Calculations on monoclinic CsLuSnS4 (P21, monoclinic) with r2SCAN+rVV10 yield a shear modulus of elasticity of 13 GPa and an E of 34 GPa.
Calculations on rhombohedral Ni4CuAl8 (R-3m, rhombohedral) with r2SCAN yield a ΔE_f of -0.53 eV atom⁻¹.
Calculations on monoclinic ordered Hf0.5Zr0.5S3 (Pm, monoclinic) with r2SCAN+D3 yield a ΔE_f of -1.42 eV atom⁻¹.
With r2SCAN, we obtain for hexagonal ReRuP (P-62m, hexagonal) an atomic volume of 13.2 Å3/atom.
With PBE, we obtain for monoclinic ZnIrF7 (C2/m, monoclinic) a net spin moment of 0.00 μ_B/atom.
Calculations on monoclinic LuYCl6 (C2, monoclinic) with HSE06 yield a calculated E_g of 6.00 eV.
With r2SCAN, we obtain for tetragonal Ta3Mn3C (I41md, tetragonal) an atomic volume of 14.0 Å3/atom.
Calculations on tetragonal Mg2VO4 (I41/amd, tetragonal) with r2SCAN+U (remark: the magnetic order is undecided) yield a net spin moment of 0.14 μ_B/atom.
With r2SCAN, we obtain for monoclinic LaBe2H7 (P21, monoclinic) an atomic volume of 10.2 Å3/atom.
Calculations on MgMn2Ni4Al (P4/mmm) with r2SCAN yield a mass density of 6.61 g/cc, an E_compound − E_competing phases of 12 meV/atom and a density of states at the Fermi energy of 0.51 per eV per atom.
Calculations on the (100) cubic Zr3Zn surface (Pm-3m, cubic) with r2SCAN yield an E_surf of 1.69 J/m^2.
With r2SCAN, we obtain for rhombohedral NaCoS2 (R-3m, rhombohedral) an atomic volume of 16.1 Å3/atom.